Calculated properties

compound	space group	case	functional	remark	work function [eV]
(11-20)-oriented ordered Hf0.5Zr0.5N surface	No. 187	film 7.9 angstroms in thickness	PBE	-	3.83
(100)-oriented CaN2 surface	No. 139	film 5.4 angstroms in thickness	PBEsol	-	2.64
(10-10)-oriented IrMn3 surface	No. 194	film 8.9 angstroms in thickness	PBEsol	doubtful	4.96
RuAl2	I4/mmm	(100) surface, 9.4 Å film	HSE06	-	4.16
(11-20)-oriented CuLaGe surface	No. 194	film 4.3 angstroms in thickness	PBEsol	-	3.49
ZnPd	-	film with its surfaces parallel to the (101) planes, approx. thickness 9 Å, Au instead of the outermost Zn	PBE	-	5.24
(11-20)-oriented MoCrCN surface	No. 187	film 4.2 angstroms in thickness	PBE	doubtful	3.90
(10-10)-oriented InNbScC surface	No. 186	film 14.1 angstroms in thickness	PBEsol	-	2.69
(11-20)-oriented NbSiC2 surface	No. 160	film 8.0 angstroms in thickness	r²SCAN+rVV10	-	4.07
CoFe	Pm-3m	(110) surface, 5.9 Å film	PBEsol	-	5.01
CrGeTe2	P-3m1	(10-10) surface, 7.2 Å film	PBE	-	4.31
SnGeTe4	-	sheet	HSE06	doubtful: this k-mesh is coarse for a metal	5.23
(110)-oriented B2 AlCo surface	-	film 18.1 angstroms in thickness	PBE	-	4.86
(0001)-oriented Bi8PdPt3 surface	No. 148	film 3.9 angstroms in thickness	PBE	-	3.94
(100)-oriented ReGe2 surface	No. 12	film 16.0 angstroms in thickness	LDA	-	4.91
(100)-oriented SnCrO4 surface	No. 65	film 9.8 angstroms in thickness	PBEsol	-	7.08